Calculated properties

[r2SCAN+rVV10] Dy5Sb2 (Cmcm): density = 8.93 g/cm³, energy above competing phases = 33 meV/atom, states at Fermi level = 0.87 per eV per atom